Computed values

We ran PBE+D3(BJ) on antifluorite Rb2S in Fm-3m (at 3 GPa) and found that its static relative permittivity is 5.3.